DFT results

tetragonal TiNb4Mo5 (P4/mmm, No. 123) | PBEsol | incompressibility 222 GPa